Computed values

[SevenNet-0 (machine-learned potential)] PtAu₄ [Im3̄m]: formation energy = 0.33 eV/atom
[DFT (PBEsol)] IrNiSi4 [R-3m], on the lattice of CoNiSi4: mean distance to the nearest neighbour = 2.278 Å, mean distance from the Ir site to its 8 nearest neighbours = 2.357 Å
[DFT (r2SCAN)] NbZrS₂Te₂, two-dimensional crystal, ε_biax = -1.2% in plane: work function = 4.84 eV
[HSE06@PBE] Na3LiS4 [P-3m1]: calculated smallest direct gap = 2.415 eV
[DFT (PBEsol)] ordered SnS₀.₅Se₀.₅ [P3m1], at the lattice parameters of Pb₂SSe (remark: without LO-TO splitting): highest zone-center phonon frequency = 199 cm-1
[DFT (PBE)] NaCl-type TlI, -0.5% (001) biaxial strain: energy relative to the unstrained cell = 0.256 meV/atom, mean in-plane stress, positive in tension = -0.183 GPa
[DFT (PBEsol)] Ba₂TiZrO₆ [P4/mmm]: formation energy = -3.27 eV/atom
[hybrid DFT (HSE06)] ordered SiAs₀.₅P₀.₅, two-dimensional crystal, ε_biax = +2% in plane: calculated band gap = 2.36 eV
[PBEsol+D3(BJ)] ordered Hg₀.₂₅Zn₀.₇₅Se [P3m1], at the lattice parameters of HgZn₃S₄: calculated band gap = 0.68 eV
[DFT (PBE)] AlGa₅As₆ [Cm]: volume = 23.9 Å³/atom
[DFT (PBE)] PbSiCSn [P3m1]: density of states within about 0.4 eV of the Fermi level = 0.361 states/eV per atom
[DFT-LDA] silver subfluoride (Ag₂F) (remark: doubtful: it includes the strain energy of another functional's geometry): formation energy = -0.68 eV/atom; vs expt.: formation enthalpy = -211 kJ/mol (298.15 K)